Simulation summary

Formula & System & Functional & Remark & BE(Nb 3d5/2) relative to the Fermi edge with single-line experimental calibration [eV] \\
\hline
Ru(0001), with a quarter layer of O in hcp hollows (2×2) & Nb atom (bonded to 5 Cl, and to O of the surface) of intact adsorbed NbCl5, coverage 0.99 per nm² & PBEsol ΔSCF on r2SCAN+rVV10 geometries & its lab check passed, but had no case like this; its calibration, in a metal, may not carry over; less sure for a transition metal in a compound & 204.72 \\